Calculated properties

ScF3(100) at its sixfold site, reaction Sc* + 3 F* + 2 CH3OH(g) → Sc vacancy + ScF(OCH3)2(g) + 2 HF(g) at a top Sc atom (originally bonded to 6 F), 1.62 nm² cell | RPBE//r²SCAN+rVV10 (remark: r2SCAN+rVV10 missed its lab check on which materials etch; includes a rearrangement of the surface; the vacancy's form may be peculiar to r2SCAN+rVV10) | overall reaction energy per atom removed 5.29 eV
bulk InF3 in R-3c, etch reaction InF3(s) + 2 THF(g) → InF3(THF)2(g) | r²SCAN+rVV10 | overall reaction energy per atom removed 1.20 eV
GeO<sub>2</sub> bulk in P42/mnm, etch reaction GeO2(s) + 4 Hhfac(g) → Ge(hfac)4(g) + 2 H2O(g) | HSE06-D3(BJ)//r²SCAN+rVV10 (remark: only r2SCAN+rVV10 has a lab check's verdict) | overall reaction energy per atom removed 1.57 eV
fluorinated α-Al2O3(0001), with 15.3 F per nm², reaction Al* + 3 F* + NH3(g) → Al vacancy + AlF2(NH2)(g) + HF(g) at a top Al atom (originally bonded to 3 O and 3 F), 1.37 nm² cell | rev-vdW-DF2//r²SCAN+rVV10 (remark: r2SCAN+rVV10 missed its lab check on which materials etch) | overall reaction energy per atom removed 4.83 eV
HfF<sub>4</sub> bulk in C2/c, etch reaction HfF4(s) + 2 Htfac(g) → HfF2(tfac)2(g) + 2 HF(g) (tfac = trifluoroacetylacetonate) | ωB97M-V//r²SCAN+rVV10 (remark: only r2SCAN+rVV10 has a lab check's verdict) | overall reaction energy per atom removed 2.05 eV
LiF bulk in Fm-3m, etch reaction LiF(s) + Htfac(g) → Li(tfac)(g) + HF(g) (tfac = trifluoroacetylacetonate) | r²SCAN+rVV10 | overall reaction energy per atom removed 2.15 eV
Y<sub>2</sub>O<sub>3</sub> bulk in Ia-3, etch reaction 1/2 Y2O3(s) + 3 HCl(g) + PEt3(g) → YCl3(PEt3)(g) + 1.5 H2O(g) | ωB97M-V//r²SCAN+rVV10 (remark: only r2SCAN+rVV10 has a lab check's verdict) | overall reaction energy per atom removed -0.25 eV
SnF<sub>4</sub>(001), reaction Sn* + 4 F* + 4 SiI4(g) → Sn vacancy + SnI4(g) + 4 SiFI3(g) at a top Sn atom (originally bonded to 6 F), cell area 1.65 nm² | ωB97M-V//r²SCAN+rVV10 (remark: r2SCAN+rVV10 missed its lab check on which materials etch) | overall reaction energy per atom removed -0.59 eV
GaF<sub>3</sub>(01-12) with a single GaF<sub>3</sub> unit added, reaction Ga* + 3 F* + 2 HI(g) → GaFI2(g) + 2 HF(g) at the added Ga atom (originally bonded to 6 F), cell area 2.01 nm² | r²SCAN+rVV10 (remark: this method missed its lab check on which materials etch) | overall reaction energy per atom removed 1.79 eV
NiF<sub>2</sub>(110), reaction Ni* + 2 F* + 2 H2(g) → Ni vacancy + NiH2(g) + 2 HF(g) at a top Ni atom (originally bonded to 5 F), cell area 1.20 nm² | ωB97M-V//r²SCAN+rVV10 (remark: r2SCAN+rVV10 missed its lab check on which materials etch; another spin state is close in energy) | overall reaction energy per atom removed 7.36 eV
fluorinated m-HfO<sub>2</sub>(-111), F areal density 18.3 × 10¹⁴ cm⁻², reaction Hf* + 4 F* + 3 Hacac(g) → Hf vacancy + HfF(acac)3(g) + 3 HF(g) at a top Hf atom (originally bonded to 6 F; already out on the surface, 6.3 Å from its lattice site), after surface restructuring, in a cell of 1.31 nm² | HSE06-D3(BJ)//r²SCAN+rVV10 (remark: r2SCAN+rVV10 missed its lab check on which materials etch; the surface has many rebuilt forms, and lower ones may exist; the surface is metastable, as it has a lower form) | overall reaction energy per atom removed 2.22 eV
amorphous HfOF2, reaction Hf* + 4 F* + 2 SiH4(g) → Hf vacancy + HfH2F2(g) + 2 SiH3F(g) at a top Hf atom (originally bonded to 6 F), 1.39 nm² cell | RPBE//r²SCAN+rVV10 (remark: r2SCAN+rVV10 missed its lab check on which materials etch; one site of one small amorphous model) | overall reaction energy per atom removed 2.98 eV